[PBE0-D3(BJ) on r2SCAN+rVV10 geometries] H-free amorphous silicon oxycarbide with 9 at.% C (Si42C10O64 model), one Ar atom, guest in the most stable position of one cell, its centre 3.4 Å from the nearest atom of the empty glass, nearest guest–host pair Ar–O at 3.41 Å (remark: not checked against measurements; the glass is a bond-switching model): binding energy of the dissolved species in the host (free gas as zero, negative if bound) = -0.26 eV
[r2SCAN-D4//ωB97X-D3(BJ)] gaseous SiClI2, name: chlorodiiodosilyl radical (remark: not checked against measurements): ionisation energy (vertical) = 8.31 eV, vertical electron affinity (VEA) = 2.03 eV, adiabatic electron affinity (EA_a) = 2.96 eV, anion vertical electron detachment energy (VEDE) = 3.47 eV